underdense amorphous InGaZnO4 of density 5.24 g/cm³, metal atom (of those within 4 Å) whose 1s level changes most at an O vacancy (charge +2)
functional: r2SCAN ΔSCF
remark: not checked against measurements; a learned potential made the glass; without the cell's charged background, about 0.2 eV higher per unit of positive charge; some sites aren't minima in HSE06; some sites include a lasting rearrangement of the glass
In 3d ⟨ΔEb⟩ over 5 In sites (zero at the mean In binding energy of the film without defects): 0.65 eV
minimum In 3d core-level binding-energy shift over 5 In sites (relative to the In mean in the defect-free film): 0.34 eV
XPS binding-energy shift of In 3d from the indium average in the defect-free film (highest value among 5 sites where the probed atom is In): 1.18 eV